Simulation summary

| crystal | symmetry | system | method | result |
|---|---|---|---|---|
| CuAlTe2 | Pmc21 | carriers: holes | HSE06 | smallest principal hole effective mass (HSE06) 0.24 mₑ; maximum effective mass of holes over all directions with the HSE06 hybrid functional 0.91 mₑ; assured valence-band density of states effective mass at the HSE06 level 0.43 mₑ; hole Fermi surface complexity factor (HSE06) 1.0; assured hole Fermi surface complexity factor (HSE06) 1.0; smallest HSE06 direct gap between the top two valence bands near the band edge 0.10 eV |
| AlSi3C3N | Pmn21, orthorhombic | carriers: holes | HSE06 | smallest principal hole effective mass (HSE06) 0.33 mₑ; assured valence-band density of states effective mass at the HSE06 level 1.01 mₑ; hole Fermi surface complexity factor (HSE06) 1.8; assured hole Fermi surface complexity factor (HSE06) 1.8; smallest HSE06 direct gap between the top two valence bands near the band edge 0.03 eV |
| ordered Mg0.5Cd0.5S | Pna21, orthorhombic | carriers: holes | HSE06 | smallest principal hole effective mass (HSE06) 1.43 mₑ; maximum effective mass of holes over all directions with the HSE06 hybrid functional 1.85 mₑ; assured valence-band density of states effective mass at the HSE06 level 2.06 mₑ; hole Fermi surface complexity factor (HSE06) 1.4; assured hole Fermi surface complexity factor (HSE06) 1.4; smallest HSE06 direct gap between the top two valence bands near the band edge 0.01 eV |
| Mg3PN | Pnma, orthorhombic | carriers: holes | HSE06 | smallest principal hole effective mass (HSE06) 0.34 mₑ; maximum effective mass of holes over all directions with the HSE06 hybrid functional 0.95 mₑ; assured valence-band density of states effective mass at the HSE06 level 0.57 mₑ; hole Fermi surface complexity factor (HSE06) 1.0; assured hole Fermi surface complexity factor (HSE06) 1.0; smallest HSE06 direct gap between the top two valence bands near the band edge 0.04 eV |
| AgBeAlTe3 | P21, monoclinic | carriers: holes | HSE06 | smallest principal hole effective mass (HSE06) 0.35 mₑ; maximum effective mass of holes over all directions with the HSE06 hybrid functional 0.88 mₑ; assured valence-band density of states effective mass at the HSE06 level 0.53 mₑ; hole Fermi surface complexity factor (HSE06) 0.9; assured hole Fermi surface complexity factor (HSE06) 0.9; smallest HSE06 direct gap between the top two valence bands near the band edge 0.04 eV |
| ZnBeTe2 | Pna21, orthorhombic | carriers: holes | HSE06 | smallest principal hole effective mass (HSE06) 0.33 mₑ; maximum effective mass of holes over all directions with the HSE06 hybrid functional 0.90 mₑ; assured valence-band density of states effective mass at the HSE06 level 0.41 mₑ; hole Fermi surface complexity factor (HSE06) 0.9; assured hole Fermi surface complexity factor (HSE06) 0.9; smallest HSE06 direct gap between the top two valence bands near the band edge 0.08 eV |
| Ca3Ge4S7 | R3, rhombohedral | carriers: holes | HSE06 | smallest principal hole effective mass (HSE06) 0.75 mₑ; maximum effective mass of holes over all directions with the HSE06 hybrid functional 0.96 mₑ; assured valence-band density of states effective mass at the HSE06 level 1.22 mₑ; hole Fermi surface complexity factor (HSE06) 2.0; assured hole Fermi surface complexity factor (HSE06) 1.8; smallest HSE06 direct gap between the top two valence bands near the band edge 0.39 eV |